DFT results

CeNiPb [P6_3/mmc] by DFT (r2SCAN) (remark: without LO-TO splitting) => top optical phonon 187 cm-1
NiAgCuAl [Pmmm] by MACE-MPA-0 (machine-learned potential) (remark: without LO-TO splitting) => top optical phonon 267 cm-1
C3H5NSe2 [P-1] by rVV10 (remark: without LO-TO splitting) => top optical phonon 3103 cm-1
V4Mo3Ru2 [P-3m1] by SOGGA (remark: without LO-TO splitting) => top optical phonon 281 cm-1
C3H20N4S10 [Fmm2] by r2SCAN+D3(BJ) (remark: without LO-TO splitting) => top optical phonon 3216 cm-1
LiHg2AlSe4 [I-4] by HSE12+SOC (remark: without LO-TO splitting) => top optical phonon 368 cm-1
Nd2MnO4 [I4/mmm] by SevenNet-0 (machine-learned potential) (remark: without LO-TO splitting) => top optical phonon 459 cm-1
TlAu2Sb [P4/mmm] by optB88-vdW (remark: without LO-TO splitting) => top optical phonon 122 cm-1
NbFe2Al [P4/mmm] by PET-OMat-S (machine-learned potential) (remark: without LO-TO splitting) => top optical phonon 380 cm-1
TaPd6Bi [P4/mmm] by hybrid DFT (HSE06) (remark: without LO-TO splitting) => top optical phonon 209 cm-1
La2ScTe [R-3m] by DFT (PBEsol) (remark: without LO-TO splitting) => top optical phonon 182 cm-1
Mn2Fe3Pt3 [R-3m] by PET-OMat-S (machine-learned potential) (remark: not the ground state; without LO-TO splitting) => top optical phonon 265 cm-1
In6Se3S2 [R-3m] by PET-OMat-S (machine-learned potential) (remark: without LO-TO splitting) => top optical phonon 199 cm-1
Rb2Sn3Te5 [C2/m] by PET-MAD-S 1.6 (machine-learned potential) (remark: without LO-TO splitting) => top optical phonon 161 cm-1
Ru3Ni [Pmm2] by DFT (PBEsol) (remark: without LO-TO splitting) => top optical phonon 265 cm-1
ScGe3 [P6_3/mmc] by PET-OMat-S (machine-learned potential) (remark: without LO-TO splitting) => top optical phonon 238 cm-1